First-principles data

AgBiW2O8 (I-4) by DFT-r2SCAN => effective mass of electrons 1.30 m0
InVBr2F (P4/mmm, #123) by r2SCAN+U => effective mass of electrons 0.25 m0